tetragonal EuLu3Hg2Cd2 (P-4m2) / SCAN (remark: doubtful: it includes the strain energy of another functional's geometry) / energy of mixing from Eu2HgCd and Lu2HgCd in the Fm-3m structure 20.80 meV/atom